Calculated properties

Crystal	Symmetry	Case	Functional	Remark	Isotropic component of the aluminum-27 hyperfine interaction [MHz]	²⁷Al anisotropic hyperfine constant b (A∥ = a + 2b) [MHz]
wurtzite aluminium nitride	P6$_{3}$mc	defect pair of a missing N atom and Al-site Ge, charge -3, spin 1/2, about Cs symmetry, nucleus: Al with 4 N at 1.83 to 2.02 Å, 2.77 Å from the atom with the most spin	HSE06 hybrid DFT	the isotropic part lacks core polarization	-5.38	0.14
alpha-Al2O3	R-3c	Hg on Al's site, charge 0, spin 1/2, about C1 symmetry, nucleus: Al with 6 O at 1.84 to 1.97 Å, 1.89 Å from the atom with the most spin	HSE06 hybrid DFT	the isotropic part lacks core polarization	-7.21	0.36
rutile SnO2	P42/mnm	Al on Sn's site next to Zn on Sn's site, charge -2, spin 1/2, about Cs symmetry, nucleus: Al with 6 O at 1.88 to 2.01 Å, part of the defect, 2.01 Å from the atom with the most spin	r2SCAN on HSE06 geometries	the isotropic part lacks core polarization	-17.5	0.86
o-hafnium(IV) oxide	Pca2$_{1}$	defect pair of O-site N and Hf-site Al, charge +1, spin 1/2, on the O site with 3 Hf at a mean 2.10 Å, about C1 symmetry, nucleus: Al with 4 O at 1.81 to 2.02 Å and 1 N at 1.93 Å, part of the defect, 1.93 Å from the atom with the most spin	DD-PBE0 on HSE06 geometries	the electron may be partly the host's own; the isotropic part lacks core polarization	-33.1	0.73